At the SG4 level, a neutral As-on-Cd antisite in BeCdGe2As4 (space group I-4) (32-atom cell) shows a calculated gap between filled and empty levels of 0.000 eV.
At the PET-OMAD-S (machine-learned potential) level, Y₂Pt₂In₃ (space group C2/m) shows a shear modulus (Hill average) of 33.81 GPa, a Young's modulus (Hill average) of 90.50 GPa, a Poisson's ratio (Hill average) of 0.338, a longitudinal speed of sound in a polycrystal of 3.715 km/s, a transverse speed of sound in a polycrystal of 1.836 km/s and an elastic Debye temperature of 220.4 K.
At the vdW-DF level, NbW₃Mo₈(010) surface (space group Cmmm) (14.1 Å slab) (remark: doubtful: it includes the strain energy of another functional's geometry) shows a surface energy of 3.28 J/m².
At the HSE06 hybrid DFT level, a neutral H interstitial in K2Zn3O4 (space group C2/c) (36-atom cell, from the pure elements) (remark: doubtful: it includes the strain energy of another functional's geometry) shows a formation energy of 1.59 eV.
At the r2SCAN+SOC level, the (001) surface of ZrPdIn2 (space group Cmcm) (6.9 Å film) shows a work function of 4.10 eV.
At the DFT (PBEsol) level, Y₂NiGe(010) surface (space group P2₁/m) (4.1 Å slab) shows a work function of 3.11 eV.
According to PET-OMAD-S (machine-learned potential), MgCdZnHgS₄ (space group I4̄) has a formation energy of -0.76 eV per atom.
According to PET-OMat-S (machine-learned potential), Ag substituting for Bi in Zr6BiSb (space group Pm-3) (1 in 4) has a substitution energy of 0.65 eV.
At the SevenNet-0 (machine-learned potential) level, Sc₃Ru₂Co (space group Cmmm) shows a lowest optical phonon at the zone centre (negative if imaginary) of 56.52 cm⁻¹.
At the HSE06 hybrid DFT level, Cd₃Hg₂SeTe₄(112̄0) surface (space group R3m) (6.8 Å slab) shows an electron affinity of 3.77 eV.
At the WC level, HfZrAu₂ (space group P4mm) shows a density of states within about 0.4 eV of the Fermi level of 0.517 states/eV per atom.
At the PET-OMAD-S (machine-learned potential) level, CsKS₂ (space group P6̄2m) shows an elastic constant C44 of 14.33 GPa, a highest zone-centre vibration of the computed cell of 482.9 cm⁻¹, an energy of mixing from KS and CsS in the P-62m structure of 9.936 meV/atom, a Poisson's ratio (Hill average) of 0.278, a longitudinal speed of sound in a polycrystal of 3.240 km/s and a transverse speed of sound in a polycrystal of 1.797 km/s.
According to DFT (PBEsol), the (100) surface of GaAl4N5 (space group I-4) (13.9 Å film) has an electron affinity of 4.96 eV.
At the HSE06 hybrid DFT level, InAlPSb(112̄0) surface (space group P3m1) (6.3 Å slab) shows an electron affinity of 4.24 eV.
At the r2SCAN meta-GGA level, the (110) surface of Ti2CrIr (space group Fm-3m) (4.3 Å film) shows a work function of 4.38 eV.
According to r2SCAN meta-GGA, a neutral Ir vacancy (site 1 of 5) in Ir5Co7 (space group Pmm2) (48-atom cell, Ir-rich) has a formation energy of 2.15 eV.
At the HSE06 hybrid DFT level, neutral antisite Se on the Te sublattice (site 1 of 3) in Cd₈SSe₂Te₅ (space group Pmm2) (vs. pure elements, 32 atoms/cell) (remark: doubtful: it includes the strain energy of another functional's geometry) shows a formation energy of -0.36 eV.
At the DFT (PBEsol) level, Si replacing Li (4-fold site) in anticotunnite Li₂O (1-in-32 replacement) shows a net spin moment of the cell of 1 μB and a largest spin moment on one atom of 0.092 μB.
At the rev-vdW-DF2 level, a neutral vacant P site (8-fold site) in CaRh₄P₃ (space group P4/mmm) (periodic cell with 32 atoms) shows a density of states within about 0.4 eV of the Fermi level of 0.354 states/eV per atom.
According to r2SCAN+D3(BJ)-ATM+SOC, Se replacing Br in Ac₂PH₂Br (space group P3̄m1) (1-in-4 replacement) has a substitution energy of 1.44 eV.
According to HSE06 hybrid DFT, Zn substituting for Ga in Sc4Pd2AuGa (space group R-3m) (1 in 4) (remark: doubtful: it includes the strain energy of another functional's geometry) has a substitution energy of 0.63 eV.
According to DFT (PBEsol), P replacing O (site 3 of 8) in β-BiTaO₄ (1-in-16 replacement) has a calculated gap between filled and empty levels of 0.488 eV.
At the DFT-LDA level, the (101) surface of CrN (space group I4/m) (8.5 Å film) (remark: doubtful: it includes the strain energy of another functional's geometry) shows a surface energy of 1.93 J/m².
At the HSE06 hybrid DFT level, Ru replacing Pb (site 2 of 2) in Pb₃O₄ (space group Pbam) (1-in-12 replacement) (remark: doubtful: the result may have an error that comes from the set-up or the analysis) shows a mean distance from the doped site to its 6 nearest neighbours of 2.359 Å.